formula & symmetry & case & functional & remark & result \\
\hline
CsCl-structured IrAl(110) on both sides of 3.2 O atoms per square nanometre & - & layers listed bottom to top, close-packed directions aligned & r²SCAN + Landauer transport & this method missed its lab check on sharp joins of pure metals; an idealized interface & RA 4.91 fΩ m²; mean electron reflectance 60.2 %; Landauer conductance per unit area 0.1225 ×10¹⁵ S/m² \\
the gas-phase dissociation SiH3(NiPr2) → SiH3 + NiPr2 & - & - & r²SCAN-D4//ωB97X-D3(BJ) & not checked against measurements & dissociation energy at 0 K 3.36 eV \\
beta-gallia & - & C in an interstitial position ($\mathrm{C_{i}}$), M$_{tot}$ = 0 μ_B at q = +4, M$_{tot}$ = 1 μ_B at q = +3 & DD-r²SCAN & one charge is never the lowest (negative U); the host also self-traps holes; such barriers missed their lab check, and real ones can be far lower & classical hole capture barrier at charge +3 from the configuration coordinate diagram 0.12 eV \\
*CH$_{3}$CH → *CH$_{2}$CH + *H on NbSi$_{2}$(10$\bar{1}$2) (Si-terminated) & - & - & RPBE//rev-vdW-DF2 & - & forward activation barrier from the adsorbed reactant 0.63 eV \\
Si(110) surface with each topmost Si atom bonded to one H atom & - & etch step (*Si)(*SiH)2Si(OH) + H2O(g) + H2O(g) → (*Si)(*SiH)Si(OH)2 + *SiH2 + H2O(g) (H2O breaking the Si-Si chain bond, with a second H2O as the proton's relay), computational cell spanning 1.25 nm² in the surface plane & transition-state theory on rev-vdW-DF2//r²SCAN+rVV10 & r2SCAN+rVV10 missed its lab check on barriers; a lower path may exist & log10 of the rate constant in s⁻¹ for reaction from the adsorbed state at 25 °C -24.8; log10 of the rate constant in s⁻¹ for reaction from the adsorbed state at 250 °C -9.5; log10 of the rate constant in s⁻¹ for reaction from the adsorbed state at 600 °C -1.4 \\
alpha-arsenic(III) selenide & - & B atom occupying a Se lattice site ($\mathrm{B_{Se}}$), Wyckoff position 4e, coordinated by 2 As at 2.41 Å on average & r²SCAN+rVV10 & - & shortest B–As separation, defect charge +1 2.04 angstrom; B dopant offset from the lattice site at q = +1 1.88 angstrom; shortest B–Se separation, defect charge -1 2.03 angstrom; B dopant offset from the lattice site at q = -1 2.03 angstrom \\
a-Ga-Zn-O (cation ratio Ga:Zn = 5:1) & - & H atom (no metal; nearest O at 2.75 and 2.83 Å; H at 0.746 Å) at an O vacancy holding two H (charge +1; as H2; the missing O was bonded to 3 Ga; nearest metals Ga at 1.7 Å, Ga at 2.6 Å, Ga at 2.8 Å, Ga at 2.9 Å and Ga at 3.4 Å) & DFT (r2SCAN) & a learned potential made the glass; this form is never the stable one in HSE06 & l = 0 component of the spin population in the atom's PAW augmentation sphere 0.001 electrons \\
magnesium monoxide & Fm$\bar{3}$m, #225 & N atom occupying an O lattice site ($\mathrm{N_{O}}$), charge +2, spin 1/2, about C2v symmetry, nucleus: Mg with 5 O at 2.01 to 2.11 Å and 1 N at 2.33 Å, 2.33 Å from the atom with the most spin, mean of 2 alike & DD-PBE0 on HSE06 geometries & this charge is never the stable one; the isotropic part lacks core polarization & isotropic hyperfine constant a(²⁵Mg) -0.81 MHz; b(²⁵Mg) = (A∥ − a)/2 -1.02 MHz \\